- CaZn2GaSi (space group #119), Pb at the Ga position, 1 out of 5: r2SCAN+SOC (remark: doubtful: it includes the strain energy of another functional's geometry) substitution energy E_sub 1.03 eV
- CoIn (space group #191), Ga at the In position (site 2 of 2), 1 out of 18: r2SCAN (remark: doubtful) substitution energy E_sub -0.11 eV
- ferroelectric orthorhombic zirconia: DD-r2SCANH calculated largest gap near EF 6.238 eV, calculated energy gap between occupied and unoccupied states 6.238 eV; vs observed: ZrO2 (phase not stated): band gap 5.6 eV
- AgCu2Al (space group P4mm), (110) surface, 10.9 Å film: LDA near-Fermi-level density of states (DOS, window half-width ≈ 0.2 eV) 0.346 states/eV per atom
- HfZr5In6 (space group #71), (001) facet, 19.8 Å thick: HSE06 near-Fermi-level density of states (DOS, window half-width ≈ 0.2 eV) 0.551 states/eV per atom
- Pt3Ag7, (110) film, about 9 Å thick ({111} on the underlying cubic axes), with Au for the outermost Ag: PBEsol work function φ 5.39 eV
- Rh3Co7 (space group #187): LDA near-Fermi-level density of states (DOS, window half-width ≈ 0.4 eV) 1.353 states/eV per atom, spin polarization near the Fermi level -1.58 %, largest local spin magnetic moment μ_spin 1.577 μB
- LaRhC2 (space group #76), Pd at the Rh position, 1 out of 8: HSE06 calculated energy gap between occupied and unoccupied states 0.000 eV